Calculated properties

cubic Ba₃SrO₄ [Pm-3m], [110], [001] shear strain component = +3%
functional: DFT (r2SCAN)
mean distance to the nearest neighbour: 2.731 Å
shortest distance from Sr to its first shell of neighbours: 2.731 Å
longest distance from Sr to its first shell of neighbours: 2.731 Å

tetragonal Au₂HgPbTe₄ [I-42m], lattice parameters set to Au₂HgGeTe₄ values
functional: DFT (r2SCAN)
mean distance to the nearest neighbour: 2.702 Å
mean distance from the Pb site to its 4 nearest neighbours: 2.889 Å